Computed values

CaZr2Ir2 [I4/mmm], -3% biaxial strain in the (001) plane by r2SCAN meta-GGA → lattice constant a 4.374 Å, lattice constant c 11.36 Å, density 9.275 g/cm³, mean distance to the nearest neighbour 2.776 Å, shortest distance from Ca to its first shell of neighbours 3.352 Å, longest distance from Ca to its first shell of neighbours 3.584 Å
HfPdGa [P-6m2] by r2SCAN meta-GGA → density of states within about 0.4 eV of the Fermi level 0.644 states/eV per atom, highest zone-centre vibration of the computed cell 236.6 cm⁻¹
Mg₃PCl₃ [Pm3̄m] by DFT-LDA (remark: without LO-TO splitting) → top optical phonon 348 cm⁻¹
Ca-Mg-La compound CaMg₂La [Fm3̄m] by HSE06 hybrid DFT → calculated band gap 0.00 eV
Nb-Cr-Mo compound Nb₃CrMo₄ [P4/mmm] by HSE06 hybrid DFT → calculated band gap 0.00 eV
Fe2NiGa [F-43m], on the lattice of Fe2NiSi by r²SCAN+rVV10 → calculated band gap 0.00 eV
V₂Ag₂C (vanadium silver carbide) [R3̄m] by GGA-PBEsol → energy of formation -0.22 eV per atom
BaCaPdO₄ (barium calcium palladium oxide) [P2/m] by HSE06 hybrid DFT → highest zone-centre vibration of the computed cell 527.3 cm⁻¹, energy of mixing from Ba2PdO4 and Ca2PdO4 in the Cmmm structure -4.990 meV/atom
CsK3H4 [I4/mmm], +0.8% biaxial strain in the (001) plane by HSE06 hybrid DFT → calculated smallest direct gap 3.582 eV
Zr-Ir-Au-In compound ZrIrAuIn [F4̄3m] by TM → volume 18.1 Å³ per atom
Hf₄N₂AsSb [P6̄m2] by GGA-PBEsol → resistivity at 300 K 30.3 μΩ cm
Y-Lu-Co compound Y₃LuCo₄ [Cm], 5 GPa by r2SCAN meta-GGA → longest distance from Co to its first shell of neighbours 2.202 Å, change in volume -5.660 %
MgHg3RhNi [C2/m], at 8 GPa by HSE06 hybrid DFT → volume 18.6 Å³ per atom
gamma-FeSi₂ by DFT-LDA → density of states within about 0.2 eV of the Fermi level 0.840 states/eV per atom, mean Fermi velocity 4.207 10⁵ m/s
Li₆AsSb [P6̄m2] by r2SCAN meta-GGA → energy of formation -0.79 eV per atom
Co-Cu-Ag-Al compound Co₄CuAgAl₂ [Cmmm] by PBEsol+SOC (remark: doubtful: it includes the strain energy of another functional's geometry) → energy of mixing from Co2CuAl and Co2AgAl in the I4/mmm structure 7.941 meV/atom
Hf-Mn-Ir compound Hf₂Mn₃Ir [R3̄m] by AM05 (remark: not the ground state; doubtful: it includes the strain energy of another functional's geometry) → energy of formation -0.36 eV per atom
Y2InS [R-3m] by SOGGA → energy of formation -1.31 eV per atom
tetragonal SiS₂ [I4̄2d], +0.75% uniaxial strain parallel to [110] by PET-OMat-S (machine-learned potential) → energy relative to the unstrained cell 0.117 meV/atom, uniaxial stress, positive in tension 0.198 GPa
ZrRu2Zn [P4/mmm] by GGA-PBEsol → volume 14.9 Å³ per atom
Sc₃GeO [Pm3̄m], keeping the Sc₃SnO lattice by HISS → density of states within about 0.2 eV of the Fermi level 0.895 states/eV per atom
Zn₂Ge₂P₂SbAs [P1], biaxial ε_∥ = +2.4%, (001) plane by DD-RSH-CAM+SOC → calculated smallest direct gap 0.875 eV
SrH₂PbO₂BrCl [Cm] by HSE06 hybrid DFT → highest zone-centre vibration of the computed cell 3822 cm⁻¹, energy of mixing from SrH2PbO2Br2 and SrH2PbO2Cl2 in the Cm structure 3.729 meV/atom
GeSiC2 [P-4m2], +3% biaxial strain in the (001) plane, other dimensions held by mBEEF → calculated smallest direct gap 2.219 eV